Computed values

compound & system & functional & remark & result \\
\hline
amorphous SiO2 with 4.1 OH per nm² & reaction O-H* + Hf(NMe2)4 → O-Hf(NMe2)3* + HNMe2 (Hf(NMe2)4 = tetrakis(dimethylamido)hafnium) at a full inhibitor layer of butyl(dimethylamino)dimethylsilane (bound by SiMe2(nBu)(NMe2) + H* → SiC6H15* + C2H7N; 2.1 per nm²), 1.45 nm² cell & rev-vdW-DF2//r2SCAN+rVV10 & not checked against measurements; from a constrained structure, not a true saddle; one patch of a glass that a learned potential made; the slab has a lower form; the true top may be higher & ΔE‡ relative to the separated reactants 0.43 eV; activation barrier relative to the adsorbed state 1.23 eV \\
bare Ru(0001) & reaction Hf(OtBu)4 → Hf(OtBu)3* + OtBu* (Hf(OtBu)4 = tetrakis(tert-butoxo)hafnium) at a full inhibitor layer of bis(dimethylamino)dimethylsilane (bound by SiMe2(NMe2)2 → SiC6H17N2* + ½ H2; 1.9 per nm²), less one molecule per cell,, 1.57 nm² cell & optB88-vdW//r2SCAN+rVV10 & not checked against measurements & ΔE‡ relative to the separated reactants 1.41 eV; activation barrier relative to the adsorbed state 3.11 eV; inhibitor-induced shift in transition-state energy (inhibited minus uninhibited surface, each at its best site) 3.33 eV \\